diamond cubic Si (space group Fd-3m), Zn on Si's site next to interstitial Fe, charge 0, spin 2, about Cs symmetry by DD-PBE0 on HSE06 geometries => net spin on all the Fe atoms 2.81 electrons, net spin on all the Si atoms 1.08 electrons, net spin on all the Zn atoms 0.10 electrons